First-principles data

Compound & Symmetry & Case & Theory & Remark & Result \\
\hline
the third transition state in the aqueous cleavage of the Si-O bond of Si(OH)2F-OSiH3 (a cluster model of SiO2) by HF & - & no further explicit waters, etchant at 1 mol/L, associative path; at this point: Si-O breaks & B3LYP-D4/C-PCM & the vibrations don't confirm a saddle & d(Si–O) for the bond to the leaving group 2.386 Å; imaginary frequency (absolute value) 24 cm^-1 \\
substitutional P at a site 2.4 Å below the Al(111) surface & - & - & rev-vdW-DF2 & this method missed its lab check on pure metals & P-on-Al defect formation energy E_f (chemical potentials: gas-phase PH3 − 3/2 H2 for P, elemental solid for Al) 0.07 eV; energy of the impurity at this site relative to the same kind of site 4.7 Å deep (negative means more stable here) -0.01 eV \\
vacancy-compensated Al-doped Pca2₁ Hf0.5Zr0.5O2, Al on 6.25% of cation sites and vacancies on 1.56% of O sites & - & (001)-oriented film, ε = -3% (biaxial), one Hf15Zr15Al2O63 special quasirandom structure, monodomain, x1 along the long cell axis, x3 along P referenced to fluorite & DFT (r2SCAN) & not checked against measurements & second-order elastic constant C11 429 GPa; second-order elastic constant C22 413 GPa; second-order elastic constant C33 440 GPa; second-order elastic constant C23 164 GPa; second-order elastic constant C13 127 GPa; second-order elastic constant C12 203 GPa \\
Zr5CuSb3 & P63/mcm & r2SCAN-relaxed structure & DFT-PBEsol & - & specific Sharvin conductance, (0001) plane 0.484 ×10¹⁵ S/m²; specific Sharvin conductance, (10-10) plane 0.200 ×10¹⁵ S/m²; specific Sharvin conductance, (11-20) plane 0.204 ×10¹⁵ S/m²; specific Sharvin conductance, (10-11) plane 0.408 ×10¹⁵ S/m² \\